Computed values

Q: What does OFR2 give for HfZr3Ni2Ge2Si2 (space group Cm)?
A: The average DOS within approximately ±0.2 eV of the Fermi level is 0.573 states/eV per atom.

Task: estimate the r²SCAN result for AuCu2GaS4 (space group No. 121) (+2% (001) biaxial strain, out-of-plane dimension fixed).
Answer: average DOS within approximately ±0.2 eV of the Fermi level 0.669 states/eV per atom, strain energy 7.792 meV atom⁻¹ and mean in-plane stress (negative in compression) 3.308 GPa

Q: What does r²SCAN give for CdSnTe2 (space group No. 123)?
A: The density is 6.731 g/cm3, the mean nearest-neighbour distance is 3.106 Å, the unit cell dimension a is 4.393 Å, the unit cell dimension c is 6.218 Å and the avg. NN distance at the Cd site (6 neighbors) is 3.107 Å.

Q: What does PBEsol+DMFT give for MnCo (space group No. 221)?
A: The largest long-lived d-shell local moment in the paramagnetic state is 3.127 Bohr magnetons and the maximum instantaneous local moment of a d shell is 3.385 Bohr magnetons.